Crystal & Space group & Case & Theory & Remark & Result \\
\hline
VFe$_2$Se$_3$ & P2$_1$/m & (10-1) surface & r2SCAN+rVV10 & - & valence band maximum below the vacuum level 5.12 eV \\
LiCePd2As2 & P-3m1 & - & r2SCAN meta-GGA & - & largest site-resolved magnetic moment 0.87 Bohr magnetons; magnetic polarization J 0.00 T; magnitude of the spin polarisation P at the Fermi energy 0.00 %; energy by which FM order is favored over the best competing order -7 meV per magnetic atom \\
DyY2Ni & Pnma & - & r2SCAN meta-GGA & 4f moments left out & largest site-resolved magnetic moment 0.07 Bohr magnetons; magnetic polarization J 0.07 T; magnitude of the spin polarisation P at the Fermi energy 6 %; energy by which FM order is favored over the best competing order 5 meV per magnetic atom \\
ordered In$_{0.125}$Ga$_{0.875}$Sb & F-43m & - & r2SCAN+rVV10 & - & G-modulus 32 GPa; modulus of elasticity 81 GPa \\
SnBi$_{12}$O$_{20}$ & I23 & Mn$_\text{Sn}$ center & r2SCAN, against HSE06's band edges & - & defect donor level below the conduction band edge 1.22 eV; acceptor ionization energy ΔE$_A$ from the valence band edge 2.29 eV; trap depth of the deepest defect level, relative to the nearest band edge 1.22 eV \\
thortveitite-type Ca2As2O7 & C2/m & - & r2SCAN meta-GGA & - & ρ$_{calc}$ 3.59 g/cm^3; formation energy ΔE$_{cp}$ relative to the most competing phases 9 meV per atom; atomisation energy per atom 4.98 eV/atom \\
VP$_4$ & C2/c & O$_\text{i}$ center & r2SCAN meta-GGA & - & binding energy of an extra oxygen atom to the host lattice 1.40 eV; ΔV on adding one O atom 13.8 Å3; M$_{tot}$(host cell + one O atom) − M$_{tot}$(host cell) 0.00 Bohr magnetons \\
Ba$_5$B$_3$O$_9$Cl & C222$_1$ & - & r2SCAN meta-GGA & - & V/N 17.2 A^3/atom \\
ScGaB$_2$O$_6$ & R-3 & - & r2SCAN meta-GGA & - & V/N 9.3 A^3/atom \\
CdCuAsO$_4$ & Cmcm & - & r2SCAN meta-GGA & - & net magnetization 0.00 μB per atom \\
MnCdTeO$_6$ & P312 & - & r2SCAN+U & the magnetic order is undecided & largest site-resolved magnetic moment 2.62 Bohr magnetons; magnetic polarization J 0.33 T; energy by which FM order is favored over the best competing order 0.0 meV per magnetic atom \\
AuLa$_4$Br$_5$ & C2/m & neutral Vac$_\text{Br}$ center, bromine-rich environment & r2SCAN+rVV10 & - & formation energy E$_f$ 4.16 eV \\
PdNiSi$_2$ & P2$_1$/m & Mg$_\text{i}$ center & r2SCAN meta-GGA & with one Si atom pushed out of its site, with the framework broken & binding energy of an extra magnesium atom to the host lattice -1.58 eV \\
ZrGeTe4 & Cmc21 & elements: Ge and Te & r2SCAN+rVV10 & - & formation energy E$_f$ of the most favorable Ge–Te swap defect 2.06 eV \\
Ga$_8$Ag$_7$NaSe$_8$S$_8$ & P1 & - & r2SCANh & - & calculated E$_g$ (with SOC) 1.97 eV; ρ$_{calc}$ 4.97 g/cm^3; formation energy ΔE$_{cp}$ relative to the most competing phases 9 meV per atom \\
CoCrP & Pnma & - & r2SCAN meta-GGA & - & G-modulus 46 GPa; modulus of elasticity 119 GPa \\
Zr3TiN4 & R-3m & interstitial H & r2SCAN meta-GGA & - & binding energy of an extra hydrogen atom to the host lattice -1.49 eV; ΔV on adding one H atom 3.0 Å3; M$_{tot}$(host cell + one H atom) − M$_{tot}$(host cell) 0.00 Bohr magnetons \\
Sc2Zr & C2/m & - & r2SCAN+rVV10 & - & V/N 24.0 A^3/atom \\
Au$_2$C$_3$S$_3$ & C2/m & - & r2SCAN meta-GGA & - & formation energy from the elements 0.12 eV/atom \\
Pt$_4$Ta & I4/m & (231) surface & r2SCAN meta-GGA & - & work function 5.10 eV \\
CdDy$_2$S$_4$ & Fd-3m & (310) surface & r2SCAN meta-GGA & - & E$_{surf}$ 0.75 J/m^2 \\
alpha-Ga & - & - & r2SCAN+rVV10 & - & net magnetization 0.00 μB per atom \\
Bi$_2$Ca$_4$O & I4/mmm & - & HSE06 hybrid DFT & - & calculated direct band gap 1.76 eV \\
BaSr3Ti4O12 & I4mm & Bi on Ti's site & r2SCAN, against HSE06's band edges & - & defect donor level below the conduction band edge 1.08 eV; acceptor ionization energy ΔE$_A$ from the valence band edge 2.26 eV; trap depth of the deepest defect level, relative to the nearest band edge 1.08 eV; defect-related photoluminescence (PL) peak energy 1.28 eV; defect capture barrier E$_b$ (classical) 0.52 eV \\